Q: What does r2SCAN+rVV10 give for monoclinic ordered Bi2Te0.5S2.5 (P21/m)?
A: The theoretical density is 6.94 g/cm^3, the decomposition energy (negative if stable) is 16 meV per atom and the cohesive energy of the solid is 3.22 eV per atom.

Q: What does r2SCAN+U give for tetragonal FeZrO4 (iron zirconium oxide) (I41/a)?
A: The E_f is -2.47 eV per atom.

Task: estimate the r2SCAN+rVV10 result for monoclinic PO2 (Cm).
Answer: theoretical density 2.81 g/cm^3 and cohesive energy of the solid 5.06 eV per atom
In experiments on P2O4 (phase not stated), the density is 2.54 g/cm³ (molecular formula P4O8).

Task: estimate the DFT-r2SCAN result for tetragonal Mo4RhB4 (molybdenum rhodium boride) (P-4m2).
Answer: theoretical density 9.08 g/cm^3, decomposition energy (negative if stable) 56 meV per atom, cohesive energy of the solid 6.29 eV per atom and N(EF) 0.35 per eV per atom

Q: What does r2SCAN+DMFT at 600 K, paramagnetic give for tetragonal Mn5Co4LiSi10N20 (I-4) (double counting: following, kelvin: 600)?
A: The gap in the paramagnetic DMFT spectral function is 0.0 eV, the maximum persistent local moment μ_loc (one Cartesian component, paramagnetic DMFT) is 4.55 μ_B and the maximum instantaneous local moment along a single axis (DMFT) is 4.60 μ_B.

Q: What does DFT-r2SCAN give for orthorhombic Co2Ni6Cu2H5 (cobalt nickel copper hydride) (Cmmm)?
A: The E_f is 0.01 eV per atom.

Q: What does DFT-r2SCAN give for chalcopyrite MgGeP2?
A: The E_f is -0.40 eV per atom.

Q: What does DFT-PBEsol give for tetragonal intermetallic TiCoPd2 (P4/mmm)?
A: The total magnetic moment per atom is 0.20 μ_B/atom.